Simulation summary

* Sc3Al3N2O6 (C2/m), neutral Sc vacancy (6-fold site), 28-atom cell: DFT-PBEsol (remark: doubtful: the moment doesn't fit the electron count, so bands are partly filled on this k-mesh) net spin magnetization integrated over the cell 2.875 μB, largest local spin magnetic moment μ_spin 0.627 μB
* InGa5P4As2 (Cm), neutral Ga vacancy (site 3 of 5), 36-atom cell: r2SCAN+D3(BJ)-ATM net spin magnetization integrated over the cell 1.074 μB, largest local spin magnetic moment μ_spin 0.258 μB
* Zr3GeO8 (I-42m, tetragonal), sodium replacing zirconium (8-fold site), 1 in 6: DFT-PBEsol net spin magnetization integrated over the cell 3 μB, largest local spin magnetic moment μ_spin 0.302 μB
* majindeite (Mg2Mo3O8), manganese replacing molybdenum, 1 in 6: AM05+U (remark: doubtful: a label or description may not fit the structure that was computed) net spin magnetization integrated over the cell 1 μB, largest local spin magnetic moment μ_spin 2.555 μB